Calculated properties

| Formula | Space group | Case | Method | Remark | Result |
|---|---|---|---|---|---|
| elementary step Al(CH3)3Cl* → Al(CH3)3* + Cl* at the Al/Rh-terminated (110) surface of RhAl | - | - | harmonic transition-state theory on optB88-vdW//rev-vdW-DF2 | the same calculation in rev-vdW-DF2 missed its lab check on barriers | log10(k_rev/s⁻¹) at 300 °C, per site at unit coverages 6.7 |
| substitutional Ti on Ni sites at the (101) twin boundary of MnP-type NiSi | - | solute coverage of one atom per 1.01 nm² | RPBE | not checked against measurements; the fracture surfaces are metastable | ΔW_sep per solute atom (Rice-Wang), as-cleaved solute site, negative for embrittlement -0.68 eV |
| dipolar dissociation (DD) channel e⁻ + GaF(OH) → F⁻ + [Ga(OH)]⁺ + e⁻ (gas phase) | - | - | B2GP-PLYP-D3(BJ)//ωB97X-D3(BJ) | not checked against measurements | 0 K thermochemical limit for the reaction 9.42 eV |
| RuAl | Pm-3m | freestanding 1.04-nm-thick (100)-oriented thin film, 7 atomic planes, Al termination on each side, ordered F adsorption on the top surface at 5.6 atoms nm⁻² | r2SCAN | - | DOS(EF) normalised by the number of atoms in the conductor 0.603 states/(eV atom) |
| Ir | Fm-3m | Al-H pair (Al on Ir's site and interstitial H), 108-site supercell, 1.83 Å apart, sharing 3 host neighbours, H beside 3 Ir | RPBE on rescaled r2SCAN geometries | not checked against measurements | binding energy of the complex (positive if association is favoured) -0.084 eV |
| wurtzite AlN co-doped with Zn (8.33% of cation sites) and Ti (8.33% of cation sites) | - | (0001) film, +2% epitaxial strain, one Al40Zn4Ti4N48 SQS supercell, single-domain state | PBEsol | the same calculation in r2SCAN+rVV10 missed its lab check | clamped-film piezoelectric coefficient d33,f along the film normal 9.70 pm/V |
| GaN | P63mc | Sc replacing Ga at the I1 fault, (0001) plane,, q = 0 | r2SCAN | not checked against measurements | E_seg at the site nearest the fault plane, negative for binding 0.010 eV; minimum segregation energy among sites near the fault, negative if attractive 0.003 eV; Δγ per 1% of sites (dilute random solution estimate) 2.2 mJ/m² |
| amorphous Al2O3 on amorphous In3GaZn2O8 | - | Al atom (bonded to 4 O at 1.72 to 1.84 Å; 2.1 Å from the defect's centre; 1.9 Å into the amorphous Al2O3 from the interface) at an O vacancy (charge 0; 0.1 Å into the amorphous In3GaZn2O8 from the interface) in a stack | r2SCAN ΔSCF on HSE06 geometries | atoms' shifts narrowly missed their lab check; one small model of the interface; not converged with the cell's size; the frozen core made Al's shifts 12% off in test molecules | EB(Al 2p, with defect) − EB(Al 2p, same atom without defect) 0.46 eV |
| InGaZnO4 quenched into the amorphous state at 3 K ps⁻¹ | - | In atom (with a share of the trapped electrons; neighbours O at 2.14, 2.18 and 2.29 Å; nearest metal In at 2.84 Å; 3.81 Å from the defect) at an O vacancy holding one H (charge -1; as H on metal; the missing O was bonded to 1 In, 1 Ga and 2 Zn; nearest metals Zn at 1.6 Å, Zn at 1.9 Å, Ga at 2.2 Å, In at 2.6 Å and Ga at 3.0 Å) | r2SCAN ΔSCF | not checked against measurements; a learned potential made the glass; metals trap two of the electrons, and in HSE06 such forms are almost never as stable as charge +1; without the cell's charged background, about 0.2 eV higher per unit of positive charge | In 3d chemical shift in binding energy, referenced to the average of all In sites in the defect-free film -0.31 eV |
| bond scission of adsorbed CH3O that gives HCHO* and H* on molybdenum (110) | - | - | optB88-vdW//rev-vdW-DF2 | not checked against measurements | energy change of the surface reaction, each species adsorbed on its own -0.11 eV |
| B-doped Si3Ge (P-4m2, 1.5×10²¹ cm⁻³, 12.5% of Ge sites substituted) | - | neutral dopants arranged periodically in an ordered alloy, fixed undoped r2SCAN cell, without spin-orbit interaction | HSE06 on r2SCAN geometries | not checked against measurements | energy of the lowest split conduction-band-edge level in the doped crystal relative to the undoped edge 0.129 eV; spectral weight of the lowest sublevel of the split CBM 82 %; change in energy on doping of the second-lowest level arising from the conduction band edge splitting 0.427 eV; fraction of conduction-band-edge spectral weight in the second lowest of the split levels 17 % |
| monoanion [CuF2(H2O)2]⁻ in water solution | - | tetrahedrally coordinated, S = 0 state | ωB97M-V/SMD//B3LYP-D4 with 12 explicit outer waters | - | total IAO charge on the outer water molecules -0.30 e |
| gaseous ethylbenzene (PhEt) | - | C atom (bonded to H and 2 C; the 2nd highest in binding energy of 3 such), isolated molecule | RPBE ΔSCF on r2SCAN+rVV10 geometries | - | C 1s CEBE (vs. vacuum, calibrated to one measured line) 289.93 eV; ΔBE(C 1s) vs. gas-phase CH4 (reference C bonded to 4 H) -0.91 eV |
| CH3C(C)C(C)CH3* + O* → CH3C(C)C(C)CH2* + OH* on Ru(0001) | - | - | r2SCAN+rVV10//rev-vdW-DF2 | the same calculation in rev-vdW-DF2 missed its lab check | activation barrier with respect to the separately adsorbed reactants 1.64 eV |
| a-InZnO (In:Zn = 2:1) | - | O atom (bonded to 3 In and 1 Zn; 3.32 Å from the defect) at interstitial H (charge -1; as a hydroxyl; nearest metals Zn at 2.5 Å, Zn at 2.6 Å, In at 2.6 Å, In at 2.6 Å and In at 2.8 Å) | r2SCAN | such values missed their lab check; a learned potential made the glass; it may ionize in a larger cell; metals trap two of the electrons, and in HSE06 such forms are almost never as stable as charge +1; includes a lasting rearrangement of the glass | nuclear quadrupole coupling constant C_Q of ¹⁷O 1.74 MHz; electric-field-gradient (EFG) asymmetry η 0.59 |
| the reaction Ti(CH3)2Cp2(g) + 7/2 [AlI3]2(g) + 17/2 H2(g) → Al3Ti(s) + 2 AlCp(g) + 2 Al(CH3)I2(g) + 17 HI(g) | - | - | RPBE//rev-vdW-DF2 | this method missed its lab check, putting depositions too far uphill | reaction energy (electronic) 18.05 eV; free energy of reaction, ΔGr, at 200 °C and a partial pressure of 1 bar for each gas 11.16 eV; free energy of reaction, ΔGr, at 300 °C and a partial pressure of 1 bar for each gas 9.89 eV; free energy of reaction, ΔGr, at 400 °C and a partial pressure of 1 bar for each gas 8.64 eV |
| bare monoclinic HfO2(-111) | - | surface Hf atom (bonded to 6 O, and to O of the adsorbate; 1.3 Å below the adsorbate-free surface's top heavy atom) beside the adsorbed product of the step MoO2Cl2 → MoO2Cl* + Cl*, coverage 0.76 per nm² | r2SCAN ΔSCF on r2SCAN+rVV10 geometries | its lab check passed, but had no case like this; its calibration, in a metal, may not carry over; the product may have lower forms; less sure for a transition metal in a compound | EB(Hf 4f7/2) (adsorbate-free surface E_vac = 0, calibrated to one experimental line) 21.79 eV |
| free pair of neutral titanium and krypton atoms | - | spin treatment: unrestricted, state: lowest found | scalar-relativistic MP2 | unlike r2SCAN's | number of excess majority-spin electrons at a distance of 2.4 Å 2; number of excess majority-spin electrons at a distance of 2.6 Å 2; number of excess majority-spin electrons at a distance of 2.8 Å 2; number of excess majority-spin electrons at a distance of 3 Å 2 |
| gas-phase reaction LaEt3 → LaEt2 + Et | - | - | ωB97M(2)//PBE0-D3(BJ) | not checked against measurements | enthalpy of bond dissociation at 298 K 259.4 kJ/mol |
| H loss from Si3H8* to form SiH3SiHSiH3* and H* on the Si-terminated (111) facet of C54-type TiSi2 already bearing 10.3 Cl adatoms per nm² | - | slab cell with a surface area of 1.36 nm² | harmonic transition-state theory on optB88-vdW//rev-vdW-DF2 | the same calculation in rev-vdW-DF2 missed its lab check on clean surfaces' barriers; the surface itself rearranges; the layer rearranges into a lower form than its reference; an adsorbed state may be short-lived; the layer rearranges into a higher form than its reference, and a lower one may exist; the layer has a lower arrangement that the search missed; counts from the reactant's rearranged layer; the top may be too high, as its layer is in a higher form than the reactant's; may include a further rebuilding of the surface | log10(k_rev/s⁻¹) at 300 °C, per site at unit coverages -3.5 |
| gaseous PH(tBu) | - | name: (tert-butyl)hydridophosphorus | binary-encounter-Bethe (BEB) theory on Hartree-Fock orbitals with an ωB97M-V threshold | not checked against measurements | total ionisation cross section σ_ion for 70 eV electrons 14.6 Å²; total ionisation cross section σ_ion for 100 eV electrons 14.0 Å²; total ionisation cross section σ_ion for 200 eV electrons 10.8 Å²; total ionisation cross section σ_ion for 500 eV electrons 6.24 Å²; total ionisation cross section σ_ion for 1000 eV electrons 3.75 Å² |
| gas-phase reaction SbH2(OSiMe3) → SbH + SiMe3(OH) | - | - | CCSD(T)//PBE0-D3(BJ) | not checked against measurements; the products need a change of spin | single-step barrier height in enthalpy at 298 K 200.4 kJ/mol |
| hydroxylated monoclinic ZrO2(-111) facet bearing 4.5 bridging OH groups per square nanometer | - | reaction OH* + aniline → NHPh* + H2O, 10 Pa gas pressure, 1.33 nm² cell | transition-state theory on HSE06-D3(BJ)//r2SCAN+rVV10 | r2SCAN+rVV10 missed its lab check on sticking probabilities; includes a rearrangement of the surface | Arrhenius activation energy at 250 °C, relative to the adsorbed state 0.32 eV; log10 of the first-order rate constant for reaction of the adsorbed species, in s⁻¹, at 250 °C 9.4 |
| gas-phase reaction AsH2Br⁻ → AsH2 + Br⁻ | - | - | ωB97M-V//ωB97X-D3(BJ) | not checked against measurements | dissociation energy (T = 0 K) 0.38 eV |
| the aqueous conversion of [Ca(OH)2(H2O)6] (distorted dodecahedral, singlet) to [Ca(OH)2(H2O)5] (capped trigonal prismatic, singlet) | - | balanced by liquid water | LC-ωPBE-D3(BJ)/SMD//B3LYP-D4 with no outer waters | not checked against measurements | change in standard Gibbs free energy at 25 °C -3.0 kJ/mol |
| Gd,Si-codoped polar orthorhombic (Pca2_1) HfO2 with Gd on 12.5% and Si on 6.25% of the cation sites and compensating vacancies on 3.12% of the O sites | - | at zero stress, single quasirandom Hf26Gd4Si2O62 supercell without domain walls, tensor axes: 1 long axis, 3 along P (P = 0 in fluorite) | r2SCAN | not checked against measurements; the polar phase is strongly distorted; functionals disagree widely | piezoelectric coefficient d33 -0.9 pm/V; d33,f of a substrate-clamped film along the c axis -3.15 pm/V |
| the aqueous reaction H2O + Ti(OH)3(OSi(OH)3) → Si(OH)4 + Ti(OH)4 | - | undissociated molecules at 1 mol/L in pure water, no explicit solvent | PBE0-D3(BJ)/SMD//B3LYP-D4 | checked against only a few measurements | ΔG of reaction (25 °C) 5.1 kJ/mol |
| one O atom filling a single Si vacancy in the top atomic layer of the Si-terminated (011) facet of IrSi | - | unit cell with b < a < c, O leaves the site during geometry optimization | rev-vdW-DF2 | a whole plane shifted sideways, so it may depend on the slab's size | signed vertical distance of O above the clean slab's top atoms 0.78 Å; Δr(O) relative to the lattice site 1.72 Å; O–Si nearest-neighbour distance 1.65 Å; O–Ir nearest-neighbour distance 2.07 Å; atoms-in-molecules (AIM) charge of oxygen -1.18 e; largest host-lattice atomic displacement u_max 1.20 Å |
| CuCl2(001) facet | - | reaction Cu(HCOO)2* → Cu vacancy + Cu(HCOO)2(g) at a top Cu atom (originally bonded to 4 Cl), 1.67 nm² slab cell | HSE06-D3(BJ)//r2SCAN+rVV10 | not checked against measurements; a lower magnetic state may exist; a state may be metastable; its electronic state is in doubt | energy change on desorption of the etch product 2.59 eV |
| gaseous AlCl2(OtBu) | - | name: (tert-butoxo)dichloroaluminium | ωB97M-V//ωB97X-D3(BJ) | not checked against measurements | vertical ionisation energy (VIE) 10.52 eV; IP_ad 9.64 eV; adiabatic electron affinity (EA_a) 0.79 eV; anion vertical detachment energy 2.18 eV |
| Si(100)-(2×1):H,OH (one of each per dimer, OH at the same end of every dimer in a row) | - | band of the rock of CH3 bonded to N (mixed with the rock of CH3 bonded to C; the lower in wavenumber of 2 such; 4 modes per cell) at the reacting site after the step O-H* + Hf(NEtMe)4 → O-Hf(NEtMe)3* + HNEtMe, 1.2 nm² per periodic cell | PBEsol | the product may have lower forms | harmonic vibrational frequency (intensity-weighted average) 1094 cm-1 |
| gaseous Mo(SiMe3)F5 | - | name: pentafluoro(trimethylsilyl)molybdenum | ωB97M-V//ωB97X-D3(BJ) | the neutral has a lower form | cation relaxation energy (E_rearranged − E_neutral geometry) -3.47 eV |